First-principles data

Q: What does HSE06 give for K on Zn's site in MgZn7Se8 [F-43m] (an ordered alloy, on the 4b site with 4 Se neighbours at a mean 2.47 Å)?
A: The distance from the K atom to its nearest neighbour, Se (charge +1) is 2.90 Å, the displacement of the K atom from the lattice site (charge +1) is 1.77 Å, the distance from the K atom to its nearest neighbour, Se (charge 0) is 2.88 Å, the displacement of the K atom from the lattice site (charge 0) is 0.65 Å, the distance from the K atom to its nearest neighbour, Se (charge -1) is 2.87 Å and the displacement of the K atom from the lattice site (charge -1) is 0.21 Å.